Calculated properties

Crystal & Case & Functional & Remark & log10 D$_{eff}$ [cm²/s] (T = 100 °C, E$_{F}$ = CBM, trapping at q = -1) & log10 D$_{eff}$ [cm²/s] (T = 200 °C, E$_{F}$ = CBM, trapping at q = -1) & log10 D$_{eff}$ [cm²/s] (T = 300 °C, E$_{F}$ = CBM, trapping at q = -1) & log10 D$_{eff}$ [cm²/s] (T = 400 °C, E$_{F}$ = CBM, trapping at q = -1) \\
\hline
interstitial H in amorphous InGaZnO4 of low density (5.24 g/cm³) & 168-atom sample no. 1 & HSE06 (relaxed in HSE06) + transition-state theory with r²SCAN prefactors & a learned potential made the glass; the activation energy is too high, to judge by measurements & -20.0 & -15.9 & -13.2 & -11.3 \\